First-principles data

HSEsol predicts that VPtGa(1 1 0) (I4mm) (9.8 Å film) has a work function of 4.49 eV.
GGA-PBEsol gives CeRuSn(0 0 1) (C2/m) (14.4 Å film) a work function of 4.16 eV.
r²SCAN predicts that YIrO$_{4}$(0 0 1) (P2$_{1}$/c) (3.6 Å film) has a theoretical smallest direct gap of 0.931 eV.
SCAN gives a neutral yttrium interstitial in MgY$_{2}$S$_{3}$ (P-3m1) (24-atom cell) a density of states within about 0.4 eV of the Fermi level of 0.358 states/eV per atom.
r2SCAN+SOC predicts that a neutral vacancy on the niobium sublattice in ordered Hf$_{0.5}$Ti$_{2.5}$NbN$_{4}$ (I4/mmm) (32-atom cell, from the pure elements) (remark: doubtful) has a defect formation energy of 1.51 eV.
r²SCAN gives Au substituting for Cu (next to 6 Cu and 6 Ir) in Ir3PtCu4 (C2/m) (1 in 16) a density of states within about 0.4 eV of the Fermi level of 1.055 states/eV per atom.
r2SCAN+D3(BJ) gives a neutral vacancy on the potassium sublattice in K$_{2}$PdF$_{4}$ (P4/mmm) (28-atom cell, from the pure elements) (remark: doubtful: it includes the strain energy of another functional's geometry) a defect formation energy of 4.97 eV.
TM predicts that lithium on the scandium site in B1 ScS (6.25% Li) has a density of states within about 0.4 eV of the Fermi level of 0.490 states/eV per atom.
HSE12s gives Sr2P2O7 (C2/m) a theoretical smallest direct gap of 7.321 eV.
WC predicts that a neutral vacancy on the iodine sublattice in KICl$_{2}$ (C2/c) (32-atom cell) (remark: doubtful: the moment doesn't fit the electron count, so bands are partly filled on this k-mesh) has a net spin moment of the cell of 0.599 μB and a largest spin moment on one atom of 0.171 μB.
PET-OMat-S (machine-learned potential) gives gallium on the aluminum site (site 1 of 2) in Al$_{4}$Hf$_{2}$ZrC$_{6}$ (R-3m) (1 in 16) a substitution energy of 1.13 eV.
HSE gives ZrGa$_{2}$Al$_{3}$ (C2/c) a theoretical band gap of 0.00 eV.
AM05 predicts that Sn substituting for Sb in La2Cd2PSbO2 (P4mm) (1 in 4) (remark: doubtful) has a net spin moment of the cell of 0.333 μB and a largest spin moment on one atom of 0.086 μB.
r²SCAN predicts that a neutral Y-on-Co antisite in YTaCo4B4 (P4/mmm) (40-atom cell) has a mean outward shift of the defect site's first shell of neighbours of 0.380 Å and a largest shift of a host atom of 0.614 Å.
vdW-DF-C09 predicts that SrRuZnP(1 0 1) (P4/nmm) (11.1 Å film) has a density of states within about 0.2 eV of the Fermi level of 0.459 states/eV per atom.
HSE gives sulfur on the oxygen site in AgBO$_{2}$ (I-42d) (1 in 16) a theoretical widest gap near the Fermi level of 2.164 eV and a theoretical gap between filled and empty levels of 2.164 eV.
GGA-PBEsol predicts that a neutral vacancy on the iridium sublattice in ordered HfIrCoIn$_{0.5}$Ga$_{0.5}$ (P-4m2) (32-atom cell) (remark: doubtful: the result may have an error that comes from the set-up or the analysis) has a mean outward shift of the defect site's first shell of neighbours of -0.039 Å.
mBEEF predicts that nickel on the cobalt site in Ta$_{2}$CrCo$_{3}$ (R-3m) (1 in 12) has a density of states within about 0.4 eV of the Fermi level of 1.149 states/eV per atom.
HSE predicts that Ti$_{3}$Ir$_{2}$Pt(1 1 0) (P4/mmm) (8.1 Å film) has a work function of 4.27 eV.
r²SCAN predicts that Sc$_{4}$TaP$_{3}$N$_{2}$ (Imm2) has a density of states within about 0.4 eV of the Fermi level of 0.231 states/eV per atom.
HSE gives Ce$_{2}$O$_{2}$S(11-20) (P-3m1) (5.9 Å film) (remark: doubtful) an electron affinity of 1.97 eV.
MACE-MPA-0 (machine-learned potential) gives LaAg$_{8}$Te$_{6}$ (R-3) an elastic constant C11 of 14.57 GPa, an elastic constant C12 of 13.12 GPa, an elastic constant C13 of 4.10 GPa, an elastic constant C33 of 38.30 GPa and an elastic constant C44 of 4.28 GPa.
HSE predicts that a neutral vacancy on the zinc sublattice (site 3 of 4) in Mg$_{2}$CdZn$_{4}$O$_{7}$ (R3m) (42-atom cell) has a theoretical widest gap near the Fermi level of 1.302 eV, a theoretical gap between filled and empty levels of 0.038 eV, a net spin moment of the cell of 2 μB and a largest spin moment on one atom of 0.438 μB.
HSE predicts that the (11-20) surface of LuScO3 (P63/mmc) (3.5 Å film) has an electron affinity of 1.87 eV.
r2SCAN+SOC gives PoSe$_{3}$ (Im-3m) (remark: doubtful: it includes the strain energy of another functional's geometry) an energy of mixing from Po and Se in the Pm-3m structure of -25.28 meV/atom.
BEEF-vdW predicts that Cs$_{4}$Pb$_{3}$GeSb$_{4}$ (Cm) (remark: doubtful: it includes the strain energy of another functional's geometry) has an energy of formation of -0.29 eV/atom.
LDA gives a neutral aluminum-on-nickel antisite defect (site 2 of 3) in Rh$_{2}$Ni$_{5}$Al$_{7}$ (P2/m) (28-atom cell, from the pure elements) (remark: doubtful: it includes the strain energy of another functional's geometry) a defect formation energy of 1.41 eV.
HSE predicts that a neutral germanium-on-scandium antisite defect (8-fold site) in Sc$_{3}$Ge$_{4}$ (Cmcm) (42-atom cell, Sc-rich) (remark: doubtful: it includes the strain energy of another functional's geometry) has a defect formation energy of 5.15 eV.
r2SCAN+rVV10 predicts that chlorine on the germanium site in Ge$_{2}$As$_{2}$Te$_{5}$ (P-3m1) (1 in 8) has a substitution energy of -0.05 eV.
r²SCAN gives a neutral vacancy on the cadmium sublattice (site 2 of 4) in ordered CdS$_{0.75}$Te$_{0.25}$ (Pm) (32-atom cell) (remark: doubtful) a net spin moment of the cell of 0.306 μB and a largest spin moment on one atom of 0.054 μB.
GGA-PBEsol predicts that Na$_{2}$LiIrCl$_{6}$ (R3) has a theoretical widest gap near the Fermi level of 2.251 eV and a theoretical gap between filled and empty levels of 2.251 eV.
GGA-PBEsol gives the (110) surface of PbS2 (Pa-3) (9.7 Å film) an ionization energy of 4.52 eV.